DFT results

- MgMnRhPt, (110) film, about 9 Å thick, with Cd for the outermost Mg: PBEsol+DMFT largest screened d-shell local moment in the paramagnetic phase 4.023 μB, max. d-shell μ_inst 4.113 μB
- Pt2PdSb2 (space group R-3m): PBEsol bulk modulus B 144 GPa
- Na3WO4Cl (space group P4/nmm), P substituting for O, 1 in 16: MS0 (remark: doubtful: it includes the strain energy of another functional's geometry) ΔE_sub 5.74 eV
- Ti4V2C3N3 (space group P3m1): PBEsol bulk modulus B 301 GPa
- Ti4GeN2 (space group Cmcm), In at the Ge position, 1/6 substitution: PBEsol ΔE_sub 1.81 eV
- Cu4Zn2SnGeSeS3Te4 (space group Cm): r2SCAN average bond length from Sn to its 4 closest atoms 2.634 Å, average bond length from Ge to its 4 closest atoms 2.483 Å
- GaNaAs (space group C2/m), neutral Ga monovacancy, 36-atom cell, chemical potentials of the pure elements: PBEsol energy of formation 1.81 eV
- SnZn2SiN4 (space group I-4), neutral Sn on the Zn site (site 1 of 2), supercell of 40 atoms: r2SCAN calculated largest eigenvalue gap in the neighborhood of the Fermi level 1.521 eV, calculated gap between the highest occupied and lowest unoccupied levels 0.185 eV
- In4AuBa2Ge3 (space group P-4m2): r2SCAN lattice parameter a 4.972 Å, lattice constant c 10.90 Å
- Ga4NiCa(001) slab (space group Pmma), slab thickness = 6.8 Å: HSE06 calculated energy gap 0.00 eV
- Ga2In3As3Sb2(100) slab (space group Imm2), slab thickness = 6.5 Å: PBEsol (remark: doubtful) work function 4.59 eV
- rock salt neptunium monophosphide, Se at the P position, x_Se = 12.5%: PBEsol lattice parameter a 5.547 Å, average distance from the dopant site to its 6 nearest neighbors 2.817 Å, lattice volume change on a per-atom basis 1.404 %
- Bi3ScS6 (space group P21/m): HSE06 calculated direct gap E_g,dir 1.846 eV, m_h* (harmonic average over directions) 0.991 m₀
- Cu4Zn4Al (space group I4/mmm): PBEsol+D3(BJ) calculated energy gap 0.00 eV
- Fe3VZr2(10-10) slab (space group P63/mmc), slab thickness = 4.3 Å: r2SCAN (remark: doubtful) mean nearest-neighbor separation 2.560 Å, distance between the top and bottom atomic planes of the slab 2.903 Å, closest atom–atom distance 2.383 Å
- MnV2Ti (space group Immm), neutral vanadium on the Mn site, 36-atom cell, chemical potentials of the pure elements: LDA (remark: doubtful: it includes the strain energy of another functional's geometry) energy of formation 0.69 eV
- Ir3Ru(111) slab (space group Pm-3m), slab thickness = 6.6 Å: HSE06 calculated energy gap 0.00 eV
- LaTaO4 (lanthanum tantalate) (space group Cmc21), In at the Ta position, 1/4 substitution: SevenNet-l3i5 (machine-learned potential) ΔE_sub 7.83 eV
- CaLaZn (space group I4mm), (100) surface, 7.2 Å film: r2SCAN+SOC (remark: doubtful: it includes the strain energy of another functional's geometry) specific surface energy 0.86 J/m2
- Pt4Sc2SiGe (space group Amm2): rSCAN electronic density of states near the Fermi level (within about 0.4 eV) 0.285 states/eV per atom
- Au3RhCa4(10-10) slab (space group R-3m), slab thickness = 5.7 Å: r2SCAN work function 2.87 eV
- Zn7PtSr2 (space group C222), Ni at the Zn position (site 4 of 5), 1/21 substitution: PBEsol electronic density of states near the Fermi level (within about 0.4 eV) 0.485 states/eV per atom
- IrRh3 (space group I4/mmm), (100) surface, 3.8 Å film: r2SCAN electronic density of states near the Fermi level (within about 0.2 eV) 1.907 states/eV per atom
- Ga2Au2Sr (space group Cmme), Ge at the Ga position (5-fold site), 1/12 substitution: HSE06 electronic density of states near the Fermi level (within about 0.4 eV) 0.348 states/eV per atom